Compound	System	Theory	Remark	Result
SiO2 on Si(001)	Si dangling bond (backed by three Si, a centre of the Pb family) near the interface, 0.9 Å into the Si from interface 1, total charge 0, reaction: Si• + H2 → Si-H + H	r2SCAN+rVV10	one path at one site in one model; the released atom ends up bonded, not free; the same calculation in HSE06 missed its lab check	forward barrier 0.49 eV
As dangling bond backed by one As atom, one Ga atom and one In atom near the Al2O3 interface with the As-terminated (001) face of In0.5Ga0.5As	1.3 Å into the In0.5Ga0.5As from interface 1, the upper As-terminated (001) face of In0.5Ga0.5As against Al2O3, total charge 0, reaction: among the atoms of As-H + HCl, a step that breaks As-H and As-H and forms H-H	r2SCAN meta-GGA	one path at one site in one model; a more direct path may be much lower; not checked against measurements	forward barrier 1.83 eV; reverse barrier 1.05 eV
an O vacancy near the interface of SiO2 on the polar faces of 4H-SiC	2.6 Å into the amorphous SiO2 from interface 2, the C face, (000-1), of 4H-SiC against SiO2, total charge 0, reaction: Si-Si + H2O → Si-OH + H-Si	r2SCAN meta-GGA	one path at one site in one model; the top is that of the reactants' approach, before the bond breaks; the reactants have a lower arrangement; the bond breaks after this top; not checked against measurements	forward barrier 0.83 eV
O vacancy near the SiO2/Al0.25Ga0.75N interface, polar faces of Al0.25Ga0.75N	1.1 Å into the amorphous SiO2 from interface 2, the N face, (000-1), of Al0.25Ga0.75N against SiO2, total charge 0, reaction: Si-Si + H2O → Si-OH + H-Si	r2SCAN meta-GGA	one path at one site in one model; the bonds that change differ from those named; an end point may not be fully relaxed; more than one step, with one saddle converged; the reactants have a lower arrangement; not checked against measurements	forward barrier 1.69 eV
near-interfacial nitrogen vacancy in the Al2O3/GaN(0001) system	6.1 Å into the GaN from interface 2, the N face, (000-1), of GaN against Al2O3, total charge +2, reaction: H in the N vacancy → the vacancy + H on a nearby anion	r2SCAN meta-GGA	one path at one site in one model; not checked against measurements	forward barrier 2.29 eV
silicon dangling bond with two Si neighbors and one O neighbor, near the interface between Si(001) and HfSiO4	0.6 Å into the Si from interface 2, the lower (001) face of Si against HfSiO4, total charge 0, reaction: Si-H + HF → Si-F + H2	RPBE	one path at one site in one model; an end point may not be fully relaxed; more than one step, with one saddle converged; HSE06 and r2SCAN have different tops; not checked against measurements	forward barrier 1.28 eV; reverse barrier 1.94 eV
oxygen vacancy near the interface between a HfO2/SiO2 stack and Si0.75Ge0.25(001) strained to the silicon lattice	2.6 Å into the amorphous SiO2 from interface 1, the upper (001) face of Si0.75Ge0.25 against SiO2, total charge 0, reaction: among the atoms of Si-Si + H2O, a step that breaks Si-H and O-H and forms Si-H and O-H	r2SCAN+rVV10	one path at one site in one model; a more direct path may be much lower; not checked against measurements	forward barrier 2.99 eV; reverse barrier 2.97 eV
N DB with two Al back bonds and one Ga back bond near the Si3N4/Al0.25Ga0.75N interfaces on the polar faces	0.8 Å into the Al0.25Ga0.75N from interface 2, the N face, (000-1), of Al0.25Ga0.75N against Si3N4, total charge 0, reaction: N-H → bare N + H on a nearby anion	RPBE	one path at one site in one model; not checked against measurements	forward barrier 0.63 eV; reverse barrier 0.55 eV; reaction energy (final less initial state) 0.08 eV
near-interface O dangling bond backed by a single Si, SiO2 on Si0.5Ge0.5(001) strained to Si	5.3 Å into the amorphous SiO2 from interface 1, total charge 0, reaction: O-H + H′2 → O-H′ + HH′	r2SCAN meta-GGA	one path at one site in one model; the reactants have a lower arrangement; the same calculation in HSE06 missed its lab check	forward barrier 2.75 eV
regular In-O bond near the interface of Al2O3 on In-terminated InP(001)	0.5 Å into the amorphous Al2O3 from interface 1, the upper cation-terminated (001) face of InP against Al2O3, total charge 0, reaction: In-O + H2 → In-H + H-O	r2SCAN+rVV10	one path at one site in one model; the bonds that change differ from those named; may include a change elsewhere in the stack; not checked against measurements	forward barrier 0.28 eV
host Si-O bond close to the interface of an amorphous La2O3 film on amorphous SiO2	2.7 Å into the amorphous SiO2 from interface 1, total charge 0, reaction: Si-O + HCl → Si-Cl + H-O	r2SCAN meta-GGA	one path at one site in one model; not checked against measurements	forward barrier 2.96 eV; reverse barrier 3.48 eV; reaction energy (final less initial state) -0.52 eV
O vacancy near the interface of SiO2 on a Si0.75Ge0.25(001) layer strained to the Si lattice	0.9 Å into the Si0.75Ge0.25 from interface 1, total charge 0, reaction: Si-Si + H2O → Si-OH + H-Si	r2SCAN+rVV10	one path at one site in one model; the bonds that change differ from those named; the reactants have a lower arrangement; not checked against measurements	forward barrier 0.35 eV; reaction energy (final less initial state) -1.12 eV
threefold-coordinated Ga atom with one dangling bond and three As neighbours, near the interface between HfO2 and GaAs(110)	1.0 Å into the GaAs from interface 1, the upper (110) face of GaAs against HfO2, total charge +1, reaction: Ga-H + H in a bond of the channel → bare Ga + H2	r2SCAN meta-GGA	one path at one site in one model; the bonds that change differ from those named; not checked against measurements	forward barrier 0.49 eV; reverse barrier 0.70 eV; reaction energy (final less initial state) -0.20 eV
near-interfacial oxygen vacancy in the Al2O3/Al0.25Ga0.75N(0001) system	1.7 Å into the amorphous Al2O3 from interface 2, the N face, (000-1), of Al0.25Ga0.75N against Al2O3, total charge +1, reaction: H in the O vacancy → the vacancy + H on a nearby anion	HISS	one path at one site in one model; a higher saddle may be missing; not checked against measurements	forward barrier 3.26 eV
an O vacancy near the interface of SiO2 on the polar faces of GaN	1.1 Å into the amorphous SiO2 from interface 2, the N face, (000-1), of GaN against SiO2, total charge 0, reaction: Si-Si + H2O → Si-OH + H-Si	r2SCAN meta-GGA	one path at one site in one model; an end point may not be fully relaxed; not checked against measurements	forward barrier 2.00 eV